Calculated properties

[HSE06] Cu2GeO3 in Cc, monoclinic, (010)-oriented surface, 10.6 Å thick film: calculated Eg (direct) = 1.769 eV
[HSE06] iridium(III) fluoride in R-3c, rhombohedral, (10-10)-oriented surface, 7.1 Å thick film: calculated Eg (direct) = 1.283 eV